Simulation summary

At the r2SCAN ΔSCF on r2SCAN+rVV10 geometries level, a C atom (in C3H8N; bonded to 3 H and N) of reacted Hf(NEtMe)4 (split into C9H24HfN3 (on Mo and O) and C3H8N (on Mo)) on Mo(110) slab with a p(2×1) array of O adatoms in threefold-coordinated hollows (½ monolayer) (coverage = 0.55/nm2) (remark: its lab check passed, but had no case like this; other products may be lower) shows a binding energy of the C 1s photoemission line (zero at the Fermi level, calibrated using one measured line) of 285.06 eV.
According to HSE06 on r2SCAN geometries, an O atom (neighbours Ga at 1.84 Å (which has 4 O), Ga at 1.88 Å (4 O), Ga at 1.98 Å (5 O), In at 2.53 Å (6 O); 2.4 Å from the defect) at an O vacancy (charge +2; the missing O was bonded to 1 In, 2 Ga and 1 Zn; nearest metals In at 2.1 Å, Zn at 2.3 Å, Ga at 2.4 Å, Ga at 2.4 Å and In at 2.8 Å) in a-In–Ga–Zn–O with cation ratio In:Ga:Zn = 1:3:2 (remark: such values missed their lab check; a learned potential made the glass) has a ¹⁷O quadrupolar coupling constant C_Q of 3.94 MHz and an EFG asymmetry parameter η of 0.28.
At the r2SCAN ΔSCF on r2SCAN+rVV10 geometries level, a surface Hf atom (bonded to 6 O and H, and to C of the adsorbate; 1.5 Å below the adsorbate-free surface's top heavy atom) beside intact adsorbed ZrCp(NMe2)3 on clean (-111) face of HfO₂ in the monoclinic phase (coverage = 0.76/nm2) (remark: its lab check passed, but had no case like this; its calibration, in a metal, may not carry over; less sure for a transition metal in a compound) shows a Hf 4f7/2 binding energy (referenced to the vacuum level of the adsorbate-free surface, calibrated to one measured line) of 21.59 eV.
According to DFT-r2SCAN, H_i defect in amorphous In-Hf-Zn oxide, cation ratio In:Hf:Zn = 3:1:2 (remark: a learned potential made the glass; not checked against measurements; leaves out levels buried in the valence band; some of its traps are shallow in r2SCAN, and may ionise in a larger cell) has a std. dev. over sites of the occupied Kohn-Sham defect eigenvalue, charge -1, hydroxyl adjacent to two trapped electrons of 0.32 eV.
At the LAK on r2SCAN geometries level, a Ga atom (bonded to 4 O at 1.83 to 1.89 Å) in amorphous ternary oxide containing indium and gallium in a mole ratio of 1 to 5 (melt-quench model no. 6, without defects) (remark: such values missed their lab check; a learned potential made the glass) shows a gallium-71 quadrupolar coupling C_Q of -16.2 MHz.
At the transition-state theory on rev-vdW-DF2//r2SCAN+rVV10 level, the reaction NH3 → NH2* + H* (dissociative adsorption) on pristine TiN(100) surface (1.16 nm² surface cell) (remark: r2SCAN+rVV10 missed its lab check on barriers; its electronic state is in doubt) shows a base-10 logarithm of the rate constant (s⁻¹) at 400 °C, with the adsorbed state as the initial state of 5.2.
According to harmonic transition-state theory on r2SCAN+rVV10//rev-vdW-DF2, the reaction cyclo[CH(SiH)CHCHCHCH]* → (Cp)* + SiH* on Si/Ti-terminated Ti5Si3(0001) (remark: the same calculation in rev-vdW-DF2 missed its lab check on barriers; run without spin, with rev-vdW-DF2's change with spin added; the program warned about an electronic state) has a log10 of the rate constant of the forward reaction in s⁻¹ at 200 °C of 10.4, a log10 of the rate constant of the forward reaction in s⁻¹ at 300 °C of 10.9, a log10 of the rate constant of the forward reaction in s⁻¹ at 400 °C of 11.3 and a base-10 logarithm of the per-site reverse rate constant in s⁻¹ at 300 °C and unit coverages of 1.1.
At the HISS level, the V_{Y} defect in cubic O₃Y₂ (Y site type: 6 × O at mean 2.28 Å, spin polarization 0 μB at q = -1 and 1 μB at q = -2, metastable minimum used for q = -1) (remark: one charge is never the lowest (negative U); a lower electronic state was found; one charge would lose its carrier to a band; the host also self-traps holes; such values missed their lab check) shows a vertical photoionization energy for hole emission from charge state -1 of 0.67 eV.
According to HSE06 + transition-state theory with a kT/h prefactor, an O vacancy near the interface of SiO₂ on Si-strained Si₀.₇₅Ge₀.₂₅(001) (2.0 Å into the amorphous SiO2 from interface 1, total charge 0, reaction: Si-Si + HF → Si-F + H-Si) (remark: one path at one site in one model; may include a change elsewhere in the stack; not checked against measurements) has a log10 of the ZPE-corrected forward rate constant in s⁻¹ at 125 °C of 0.5, a log10 of the ZPE-corrected forward rate constant in s⁻¹ at 400 °C of 5.8, a zero-point-corrected log10 of the reverse reaction rate in s⁻¹ at 125 °C of -18.8 and a zero-point-corrected log10 of the reverse reaction rate in s⁻¹ at 400 °C of -5.6.
At the harmonic transition-state theory on optB88-vdW//rev-vdW-DF2 level, CH₃CH₂C* → CH₃CHC* + H* on Al/Cu-terminated θ-CuAl₂(101) (remark: the same calculation in rev-vdW-DF2 missed its lab check on barriers) shows a log10 of the rate constant of the forward reaction in s⁻¹ at 200 °C of 3.0, a log10 of the rate constant of the forward reaction in s⁻¹ at 300 °C of 4.7, a log10 of the rate constant of the forward reaction in s⁻¹ at 400 °C of 5.9 and a base-10 logarithm of the per-site reverse rate constant in s⁻¹ at 300 °C and unit coverages of 3.5.
According to DFT-r2SCAN, an In vacancy near the interface of pseudomorphic In₀.₅Ga₀.₅As on InP(001) (6.7 Å from interface 1 on the InP side, site with 4 P neighbors) (remark: one site in one model; one charge is only metastable; the defect moves or rebonds away from this site; not converged with the cell's size; the same calculation in HSE06 missed its lab check) has a (0/-1) charge transition level above the VBM of In₀.₅Ga₀.₅As of 0.55 eV.
According to LAK on r2SCAN geometries, an O atom (bonded to 2 Ga and 1 Zn; 3.86 Å from the defect) at interstitial H (charge -1; as H on metal; nearest metals Zn at 1.7 Å, Zn at 1.8 Å, Zn at 2.3 Å, Zn at 2.4 Å and Zn at 2.7 Å) in amorphous ternary oxide containing gallium and zinc in a mole ratio of 1 to 1 (remark: such values missed their lab check; a learned potential made the glass; usually not the lowest form at this charge; includes a lasting rearrangement of the glass) has a ¹⁷O quadrupolar coupling constant C_Q of 5.30 MHz.
At the RPBE ΔSCF on r2SCAN+rVV10 geometries level, an O atom (bonded to C and Si, and to Ta of the surface; O-C 1.43 Å, O-Si 1.84 Å, O-surface Ta 2.21 Å; one of 2 alike) of intact adsorbed Si(OEt)4 on bare cubic TaN(100), distorted (coverage 0.65 per nm²) (remark: its lab check passed, but had no case like this; the thin slab distorts; the surface is metastable, as it has a lower form; the slab is probably too thin, so it may be 0.4 eV off; the hole is probably overscreened in this small cell) shows a binding energy of the O 1s photoemission line (zero at the Fermi level, calibrated using one measured line) of 532.91 eV.
According to LAK on r2SCAN geometries, an O atom (bonded to 2 Ga and 1 Zn; 3.10 Å from the defect) at an O vacancy with one H 3.9 Å away (charge -1; as H on metal; the missing O was bonded to 2 Ga and 2 Zn; the metals nearest to the vacant site are Ga at 1.4 Å, Ga at 1.7 Å, Ga at 2.1 Å, Ga at 3.0 Å and Ga at 3.6 Å) in amorphous ternary oxide containing gallium and zinc in a mole ratio of 5 to 1 (remark: such values missed their lab check; a learned potential made the glass; metals trap two of the electrons) has a ¹⁷O quadrupolar coupling constant C_Q of 5.64 MHz.
According to HSE06 on r2SCAN geometries, an In atom (neighbours O at 2.12, 2.13, 2.17, 2.17, 2.19 and 2.61 Å; nearest metal Ga at 3.04 Å; 4.5 Å from the defect) at an O vacancy with one H 2.0 Å away (charge 0; as H on metal; the missing O was bonded to 1 In, 1 Ga and 1 Zn; the metals nearest to the vacant site are Ga at 1.7 Å, In at 2.3 Å, Zn at 2.6 Å, Zn at 2.9 Å and Ga at 3.4 Å) in amorphous In-Ga-Zn oxide (In:Ga:Zn = 2:1:1) (remark: not checked against measurements; a learned potential made the glass; this method's Ga and In couplings were 30 to 70% too small in two measured radicals; the isotropic part lacks core polarization; this form is never the stable one in HSE06) has a ¹¹⁵In isotropic hyperfine coupling constant of 33.5 MHz, a principal value of A(¹¹⁵In) with the smallest magnitude of 32.6 MHz, an intermediate-magnitude principal value of the ¹¹⁵In hyperfine tensor of 32.7 MHz and a strongest principal hyperfine coupling to the indium-115 nucleus of 35.1 MHz.
At the DFT-HSE06 level, the Cr_{Ge} defect in Ge₄S₃Se (P-1) (ordered alloy, Wyckoff site 2i with 2 S and 1 Se neighbors at an average distance of 2.48 Å, chemical potentials of the pure elements) (remark: a hybrid suits this metal reservoir poorly; not checked against measurements) shows a formation energy with the Fermi level at midgap of -0.92 eV, a defect charge state q (EF at midgap) of 0.00 e, a ΔEf(q = +1) with the Fermi energy at the VBM of -0.96 eV, a ΔEf(q = 0) with the Fermi energy at the VBM of -0.92 eV, a ΔEf(q = -1) with the Fermi energy at the VBM of 0.54 eV and a ΔEf(q = -2) with the Fermi energy at the VBM of 2.04 eV.